Simulation summary

GdZr2F11 [Ibam] | DFT (r2SCAN) | electrons per atom (filled shells, F 2p): 5.5 | band centre from the valence band top (filled shells, F 2p): -1.57 eV